First-principles data

We ran r2SCAN on HSE06 geometries on the Al-N pair (Al_Hf–N_O) in ferroelectric orthorhombic hafnium oxide (charge +3, spin 1/2, on the O site with 3 Hf at a mean 2.10 Å, about C1 symmetry, nucleus: O with 1 N at 1.32 Å and 2 Hf at 2.16 to 2.52 Å, 1.32 Å from the atom with the most spin) (remark: the electron may be partly the host's own) and found that its C_Q(¹⁷O) is -11.5 MHz and its atomic spin population (Voronoi partitioning) is 0.225 electrons. We ran harmonic transition-state theory on RPBE//rev-vdW-DF2 on the reaction CH4* → CH3* + H* on Si-terminated NbSi2(10-12) precovered with 15.6 Si per nm² (1.53 nm² cell) (remark: the layer has a lower arrangement that the search missed; the layer is metastable; may be too fast, as any rise to the separated fragments isn't counted) and found that its log10 of the reactive sticking probability at 300 °C is -19.6. When Pt(111) with adsorbed AlF3 is calculated with rev-vdW-DF2 (remark: this method missed its lab check), the ΔE_ads (negative for stable adsorption) is -1.00 eV and the formation energy with Al(s), HF(g) and H2(g) as reference states is -4.72 eV. We ran harmonic transition-state theory on r2SCAN+rVV10//rev-vdW-DF2 on the reaction (CH3)2NNH2* → N(CH3)2* + NH2* on Rh(111) precovered with 3.0 CH2CHCH2 per nm² (1.01 nm² cell) (remark: the same calculation in rev-vdW-DF2 missed its lab check on clean surfaces' barriers; the slab's lower magnetic state isn't used; may be too fast, as any rise to the separated fragments isn't counted) and found that its log10 of the forward rate coefficient in s⁻¹ at 200 °C is 9.1, its log10 of the forward rate coefficient in s⁻¹ at 300 °C is 9.9 and its log10 of the forward rate coefficient in s⁻¹ at 400 °C is 10.5. When one Ar atom in TiSi2O6 with an amorphous structure is calculated with rev-vdW-DF2 on r2SCAN+rVV10 geometries (remark: not checked against measurements; a learned potential made the glass), the activation energy for permeation, from the gas phase to the top of the easiest path through the glass (median of 5 cells) is 1.41 eV. When an Ag substitutional on Mg (Ag_Mg) in rock-salt magnesium oxide (charge +2, spin 1/2, about D4h symmetry) is calculated with hybrid DFT (HSE06), the net unpaired spin on all silver atoms combined is 0.31 electrons, the net unpaired spin on all magnesium atoms combined is 0.00 electrons and the net unpaired spin on all oxygen atoms combined is 0.69 electrons. We ran DFT (r2SCAN) on substitutional Be on the Ir site in amorphous Ir45Ta55 (arithmetic mean over sites) (remark: not checked against measurements; a learned potential made the glass; only 2 sites gave a value; sites were chosen for an easy hop of the host's atom) and found that its E_bind to an adjacent Ir vacancy (> 0 for attraction) is -0.12 eV and its vacancy-mediated migration barrier into an adjacent Ir vacancy is 1.30 eV. We ran r2SCAN ΔSCF on r2SCAN+rVV10 geometries on a C atom (in a molecule with no bond to the surface; bonded to 2 C and F; one of 2 alike) of intact adsorbed hexafluorobutadiene on amorphous Al2O3 surface at a coverage of 7.2 OH per nm² (0.90 nm⁻² coverage) (remark: not checked against measurements; one small patch, and a learned potential made the glass; the surface is metastable, as it has a lower form) and found that its shift in C 1s binding energy relative to the C with 2 C and F neighbours in gaseous C4F6 is -1.41 eV, its initial-state part of the C 1s shift (relative to C bonded to 2 C and F in gaseous C4F6) is -0.46 eV and its final-state (screening) part of the C 1s shift (relative to C bonded to 2 C and F in gaseous C4F6) is -0.95 eV. When interstitial Au in cubic Sc2O3 (Ia-3) (in the lowest form on its migration path) is calculated with hybrid DFT (HSE06) (remark: a rival form or path lies close; not checked against measurements), the relaxation volume at charge +1, Fermi level at the top of the valence band is 14.8 Å^3 and the relaxation volume for q = +1, E_F at the CBM is 16.1 Å^3. We ran rev-vdW-DF2 on the band of the Si-N stretch of N bonded to three Ga and Si (mixed with the symmetric Ga-N stretch of N bonded to three Ga and Si; one mode per cell) at the reacting site after the step SiMe3(NMe2) → SiMe3* + NMe2* on bare GaN(10-10) (1.0 nm² cell) (remark: not checked against measurements; the product may have lower forms) and found that its out-of-plane IR intensity per cell is 51 km/mol. When AlI3 on F-precovered (17.5 nm⁻²) Al-terminated γ-TiAl(110) (lateral cell area: 1.37 nm²) is calculated with rev-vdW-DF2 (remark: the surface itself rearranges; the layer rearranges into a higher form than its reference, and a lower one may exist; it may split as it lands; the layer has a lower arrangement that the search missed; the search may have missed a lower arrangement of the layer; may include a further rebuilding of the surface), the smallest bond length between I of the adsorbate and Al of the surface is 2.73 Å and the maximum Al-I bond length within the adsorbate is 2.71 Å. We ran DFT (r2SCAN) on Pd diffusing by the vacancy mechanism in hexagonal tantalum disilicide (TaSi2) (P6_222) (Ta-site substitutional–vacancy pair, vacancy also on the Ta site) (remark: this method missed its lab check; an upper bound) and found that its activation energy of diffusion at a fixed vacancy concentration is 5.27 eV.